tetragonal La2Rh4Ga3Al (P-4m2), neutral rhodium vacancy (site 3 of 3), 30-atom supercell, referenced to the pure elements
functional: r²SCAN
formation energy: 1.99 eV

Sr2Mn2SnO8 (C2/m), (110) surface, 10.4 Å film
functional: r2SCAN+rVV10
magnetization M: 0.46 μB per atom

alpha-quartz SiO2 (P3221), Ge substituting for O, 1 in 18
functional: HSE06
computed width of the largest electronic gap close to E_F: 2.319 eV
computed energy gap between occupied and unoccupied states: 2.083 eV
lab value: undoped SiO2 (α-quartz, P3121): band gap = 8.9 eV

tetragonal Al2TeSe4 (I4/m)
functional: sX-LDA
mean atomic volume: 24.6 Å³ per atom

Fe4SiGe3 (R3)
functional: MACE-MPA-0 (machine-learned potential)
energy relative to the composition-weighted average of FeSi and FeGe in their P213 forms: 16.04 meV per atom

rhombohedral MgRh2Bi4 (R-3m), (10-11) facet, t_film = 3.9 Å
functional: GGA-PBEsol
work function φ: 4.22 eV

orthorhombic W2PtPd3 (Pmm2), (110) facet, t_film = 6.8 Å
functional: GGA-PBEsol
mean density of states in a window of roughly ±0.2 eV centred on E_F: 0.735 states/eV per atom

hexagonal TaSnSe2 (P63/mmc), neutral boron interstitial, supercell of 32 atoms
functional: r²SCAN
remark: doubtful: the cells may differ in a second way, such as a distortion that only some of them made, so their differences needn't come from the stated change
mean density of states in a window of roughly ±0.4 eV centred on E_F: 0.216 states/eV per atom

tetragonal Ti2NbGe2 (P4/mbm), (100) facet, t_film = 10.2 Å
functional: GGA-PBEsol
work function φ: 4.23 eV

tetragonal LaAgF4 (P4/mmm), (101) facet, t_film = 9.9 Å
functional: SG4
electron affinity: 3.20 eV

trigonal PdTe2 (P-3m1), substitutional chlorine on the tellurium site, on 1 of 36 sublattice sites
functional: LDA
remark: doubtful: it includes the strain energy of another functional's geometry
substitutional energy: -0.22 eV

tetragonal VO2 (I4/m), (100) facet, t_film = 10.0 Å
functional: LDA
work function φ: 5.72 eV
lab value: VO2 (P21/c): work function = 4.81 eV

Mn2Ga2Si, (0001) film, about 10 Å thick (on the ordered crystal's own axes), with Pb for the outermost Ga
functional: vdW-DF-cx
computed VBM–CBM gap: 0.00 eV

monoclinic K2PbSSe (P21/m), (010) facet, t_film = 6.5 Å
functional: optB88-vdW
remark: doubtful: it includes the strain energy of another functional's geometry
surface energy σ: 0.38 J m-2

cubic NbWMo2 (F-43m)
functional: HSE06
computed VBM–CBM gap: 0.00 eV

MgCu2SnSe4 (P-42m)
functional: optPBE-vdW
remark: doubtful: the average over energy may be far from the value at the Fermi level itself, and can even change the other way
mean density of states in a window of roughly ±0.4 eV centred on E_F: 0.231 states/eV per atom